First-principles data

- NaAu₅Zn in I4̄m2: MACE-MPA-0 (machine-learned potential) Voigt–Reuss–Hill shear modulus 20.70 GPa, E_VRH 57.57 GPa, C11 105.0 GPa, C12 80.77 GPa, C13 66.57 GPa, C33 156.0 GPa
- ordered Ta₁.₅Nb₀.₅W in Cmmm: PET-OMat-S (machine-learned potential) lowest zone-center optical phonon frequency (negative if imaginary) 99.90 1/cm